Computed values

Q: What does hybrid DFT (HSE06) give for the phosphorus-beryllium pair (P_Si–Be_Si) in 4H-silicon carbide (4H polytype, charge 0, spin 1/2, on the hexagonal site of Si and the quasi-cubic site of Si, about C1 symmetry, nucleus: Si with 4 C at 1.86 to 1.90 Å, 1.86 Å from the atom with the most spin, the highest in isotropic coupling's size of 3 such) (remark: the isotropic part lacks core polarization)?
A: The isotropic HFCC of ²⁹Si is 28.6 MHz and the axial spin-dipolar term b of the ²⁹Si A-tensor (A∥ = a_iso + 2b) is -1.05 MHz.

Q: What does DD-PBE0 on HSE06 geometries give for a complex of an interstitial vanadium atom and a substitutional gold atom in silicon (Si) (charge +1, spin 1/2, about C2v symmetry, nucleus: Si with 3 Si at 2.35 to 2.39 Å, 1 V at 2.43 Å and 1 Au at 2.46 Å, 2.43 Å from the atom with the most spin, mean of 2 alike) (remark: the ground state is unsure; may be spin-contaminated; the isotropic part lacks core polarization)?
A: The isotropic HFCC of ²⁹Si is 56.7 MHz and the axial spin-dipolar term b of the ²⁹Si A-tensor (A∥ = a_iso + 2b) is 11.2 MHz.